HfO2 in the polar orthorhombic Pca2_1 phase, (001) film, ε_xx = ε_yy = +2%, lowest unconstrained switching pathway found, 32 f.u. switched by r²SCAN (remark: not checked against measurements; the path passes a structure below both polar states; its saddle is one of uniform reversal) => ΔE_sw (switching barrier) 17.7 meV per formula unit
ZnInGaO4 in R3m, Co on Zn's site by DD-RSH-CAM (remark: this method missed its lab check) => lower end of the stable charge-state range 0.00 e
adsorbed atomic I on Al/Ni-terminated, (110)-oriented NiAl predosed with Cl to a coverage of 7.5 × 10¹⁴ atoms/cm², 0.94 nm² surface supercell by RPBE//rev-vdW-DF2 (remark: the same calculation in rev-vdW-DF2 missed its lab check on clean surfaces) => adsorption energy E_ads (negative = bound) -1.89 eV, adsorption energy difference from the bare surface (positive if weaker) 0.25 eV
decomposition of adsorbed CNH to adsorbed NH and adsorbed atomic carbon on the Mo(321) surface by rev-vdW-DF2 (remark: not checked against measurements) => energy change of the surface reaction, each species adsorbed on its own -0.77 eV